crystal  method  average volume per atom [Å^3/atom]
famatinite-type In3GaAs4  DFT (PBEsol)  27